Simulation summary

At the r²SCAN level, CuGaAl₄Se₈(1 0 3) surface [#111] (outermost layer half a plane of CuGa, subsurface 2 Se, from the bulk band edges) shows an ionization potential of 5.23 eV.

At the r²SCAN level, Hf₄C₃O [#65] shows a nearest neighbours (Hf–C) of 2.25 Å and a nearest neighbours (Hf–O) of 2.34 Å.

At the HSE level, a random solid solution of Y₀.₃₅In₀.₆₅TaO₄ [#13] shows a theoretical band gap of 5.42 eV.

At the PBE0 level, a complex of an Y atom occupying a Zr lattice site and a Sr atom occupying a Zr lattice site in monoclinic ZrO₂ [#14] (remark: the host may rearrange around Sr_Zr–Y_Zr(0); the host may rearrange around Sr_Zr(0)) shows a binding energy (positive if they attract) (Sr_Zr(0) + Y_Zr(0) → Sr_Zr–Y_Zr(0)) of 0.84 eV.

According to r2SCAN+U, the (0 1 0) surface of steedeite (NaMn₂H₂Si₃BO₁₁) (outermost layer O, subsurface 2 O) has a theoretical gap at face of 3.18 eV.

At the r2SCAN with HSE06 band edges level, a Zn vacancy defect in Zn₂GeSiP₄ [#82] (Wyckoff position 2c at (0, 0.5, 0.25)) (remark: further charges may be stable) shows a zero phonon line (electron capture at charge +2) of 1.37 eV, a relaxation energy (electron capture at charge +2) of 0.21 eV, a mean phonon energy (electron capture at charge +2) of 33 meV, a lower bound on the Huang Rhys factor (electron capture at charge +2) of 6.4, a classical barrier to nonradiative capture (electron capture at charge +2) of 1.56 eV and an emission peak if radiative (electron capture at charge +2) of 1.15 eV.

At the r²SCAN level, the (211) surface of Nb3Bi [Pm-3n] (ending in Nb over NbBi) shows a work function of 3.78 eV.

At the DD-RSH-CAM level, N on Te's site in CuHg2AlTe4 [Pmn21] (site 2a at 0 0.14 0.65) shows a transition level above valence band (0/-1) of 0.03 eV and a transition level below conduction band (0/-1) of 1.28 eV.

According to HSE, a Ta vacancy defect in ZnTa₂O₆ [#136] has a transition level above valence band (0/-5) of 1.64 eV and a transition level below conduction band (0/-5) of 2.83 eV.

At the HSE level, the Ga self-interstitial in Ca₃Ga₂N₄ [#15] shows a transition level above valence band (-2/-3) of 2.51 eV and a transition level below conduction band (-2/-3) of 0.67 eV.

According to r2SCAN+rVV10, the (20-1) surface of AgCuTiTe3 [C2/m] (ending in Te over Te and TiTe, from the bulk band edges) has an ionization potential of 4.90 eV.

According to r²SCAN, Sr₂InTaO₆(3 1 1̄) surface [#12] (outermost layer O, subsurface O and O) has a filled surface states above valence top of 0.86 eV, an empty surface states below conduction bottom of 0.68 eV and a tensile surface stress averaged over directions of 0.4 N/m.